Calculated properties

According to r2SCANh, tetragonal LiGaS2 (lithium thiogallate) in I-42d has a ΔEf of -1.2 eV per atom.
According to r2SCAN+U, orthorhombic NiCoIr2O6 in Pmmm has a ΔEf of -1.1 eV per atom.
According to r²SCAN, triclinic Au3AlO4 in P-1 has a ΔEf of -1.0 eV per atom.
According to r2SCAN+U+rVV10, rhombohedral Cu2FeGa3O7 in R3m has a ΔEf of -1.7 eV per atom.
At the r2SCAN+U level, rhombohedral SrYMnFeO6 in R3 shows a ΔEf of -2.7 eV per atom.
According to r²SCAN, orthorhombic LuV2Fe10 in Immm has a ΔEf of 0.0 eV per atom.
At the r²SCAN level, orthorhombic Sr2Mg3S5 in Pmn2_1 shows a ΔEf of -2.0 eV per atom.
According to r²SCAN, orthorhombic Ti5W3In2 in Pmmm has a ΔEf of -0.2 eV per atom.